Calculated properties

1. W impurity at the Σ9 (221)[1-10] symmetric tilt grain boundary in body-centered cubic Mo, one solute atom per 0.89 nm²: DFT (PBEsol) (remark: only its sign in r2SCAN was checked against measurements) Rice-Wang change in work of separation per solute atom, solute at its most stable site on either fracture surface (negative if embrittling) 0.01 eV